Within MS1, a (100)-oriented tetragonal intermetallic InAl$_{8}$ surface (I4/mmm) (4.4 Å thin film) (remark: doubtful: it includes the strain energy of another functional's geometry) is found to have a surface formation energy of 1.05 J m⁻².

Within MEAM (force field), a (110)-oriented tetragonal intermetallic TiNi$_{4}$ surface (I4/m) (15.9 Å thin film) is found to have a surface formation energy of 2.14 J m⁻².

A neutral Sn interstitial in MgZr6Sn (P-6m2) (24-atom cell) was studied in rMS-RPBEl, where its electronic DOS in a window of about ±0.4 eV centered on the Fermi energy equals 1.012 states/eV per atom.

Within HISS, the (100) surface of Ti3Ga (Pmmn) (9.2 Å film) is found to have an electronic DOS in a window of about ±0.2 eV centered on the Fermi energy of 0.532 states/eV per atom.